DFT results

Calculations on GeSi2As3 (space group Cm) with r2SCAN+rVV10 yield an E_f of -0.08 eV per atom. Calculations on BiInPt5 (space group P4/mmm) with DFT (r2SCAN) yield an E_f of -0.27 eV per atom. Calculations on V4CN3 (space group P-6m2) with DFT (r2SCAN) yield an E_f of -1.06 eV per atom. Calculations on Li2HgSiTe4 (space group I-42m) with r2SCAN+rVV10 yield an E_f of -0.51 eV per atom. Calculations on Sn4PtNa16Te12 (space group I23) with hybrid DFT (HSE06) yield an E_f of -0.81 eV per atom. With r2SCAN+rVV10, we obtain for Zn2AuInTe4 (space group Pc) an E_f of -0.38 eV per atom. Calculations on SnInPt4Th2 (space group P-3m1) with DFT (r2SCAN) yield an E_f of -1.07 eV per atom. Calculations on pentlandite Co9S8 with DFT (r2SCAN) yield an E_f of -0.43 eV per atom. Experiment gives it a formation enthalpy of -192 kcal/mol (298 K).